Computed values

| formula | symmetry | method | remark | energy of formation [eV/atom] |
|---|---|---|---|---|
| MnCo3 | P-6m2 | r2SCAN meta-GGA | doubtful | 0.1 |
| Hf4Zr2S3 | P-1 | r2SCAN meta-GGA | - | -1.2 |
| Cu2In2S3Te | C2, no. 5 | DFT (PBEsol) | - | -0.4 |
| Ba4AgZn | P4/mmm, no. 123 | DFT-LDA | doubtful: it includes the strain energy of another functional's geometry | 0.1 |
| AlSiCN | P3m1, no. 156 | HSE06 hybrid DFT | - | -0.9 |
| Bi3GaS3Se3 | Pm | r²SCAN+rVV10 | - | -0.5 |
| Sc4Rh5In | P4/mmm, no. 123 | r2SCAN meta-GGA | - | -1.0 |
| PtPd8Zn2 | C2/m, no. 12 | DFT (PBEsol) | - | -0.2 |